Simulation summary

In2Zr5Ge2 [Cmce]; r²SCAN; ρλ product along the least favorable axis 75.0 ×10⁻¹⁶ Ω m²
Pb2CaAs2O6 [C2/m]; HSE; theoretical bandgap 2.86 eV
In3PdRh2 [P4/mmm]; r²SCAN; mean Bader atomic volume of rhodium 18.1 Å3; mean Bader atomic volume of palladium 18.3 Å3; mean Bader atomic volume of indium 15.4 Å3
Pd2Mg3Sr2 [C2/m]; r²SCAN; hyperbolic bandwidth 0.00 eV; average interband ε₂ between 800 and 2500 nm 37